DFT results

Formula; Space group; System; Theory; Calculated band gap [eV]
B2Hf4InP; P-6m2; using the Nb4InB2P cell parameters; HSE06; 0.00